{"formula": "TaSi2(10-12) slab with one Ru atom substituted at the Ta site 3.3 Å below its Si-terminated surface", "xc": "rev-vdW-DF2", "shortest d(Ru–Ta) [Å]": 3.14}
{"formula": "fluorinated monoclinic HfO2(001), with 7.6 bridging F per nm²", "case": "recoil ejection of Hf from the surface, kick along the outward normal to the Hf atom, which has 4 Hf-O and 2 Hf-F bonds to the surface and lies 1.13 Å below the highest atom, 1.06 nm² cell at 0 K, one trajectory after a recoil of 17.35 eV, the departing fragment being the kicked atoms with any ligands that hung on them, less any that have broken away", "xc": "r²SCAN molecular dynamics", "remark": "may be off, as the trajectory didn't conserve energy well", "magnetization inside the outgoing fragment's atomic spheres at 13.72 fs [Bohr magnetons]": 0.00, "magnetization inside the outgoing fragment's atomic spheres at 25.44 fs [Bohr magnetons]": 0.00, "magnetization inside the outgoing fragment's atomic spheres at 41.09 fs [Bohr magnetons]": 0.00, "magnetization inside the outgoing fragment's atomic spheres at 58.63 fs [Bohr magnetons]": 0.00, "magnetization inside the outgoing fragment's atomic spheres at 76.63 fs [Bohr magnetons]": 0.00, "magnetization inside the outgoing fragment's atomic spheres at 103.55 fs [Bohr magnetons]": 0.00}
{"formula": "ordered Hf0.5Zr0.5O2", "sg": "Pc, no. 7", "case": "substitutional Mg impurity at the Hf site paired with an O vacancy, 2Hf+1Zr-coordinated O site (mean 2.11 Å), net spin polarization 1 μB in the +1 charge state and 0 μB in the 0 charge state", "xc": "HISS", "remark": "one charge is never the lowest (negative U); such values missed their lab check", "vertical emission energy for radiative capture of an electron by the defect in charge state +1 [eV]": 3.65}
{"formula": "zinc-blende AsGa", "case": "substitutional Ir impurity at the Ga site, charge +1, spin 1/2, about C3v symmetry, nucleus: Ga with 4 As at 2.45 to 2.46 Å, 7.97 Å from the atom with the most spin, mean of 3 alike", "xc": "DD-PBE0 on HSE06 geometries", "remark": "sensitive to the k-mesh; rough, as it's sensitive to the k-mesh; the isotropic part lacks core polarization", "isotropic hf interaction constant a of ⁶⁹Ga [MHz]": 26.6, "b(⁶⁹Ga) (axial hf term, A∥ = a + 2b) [MHz]": 1.28}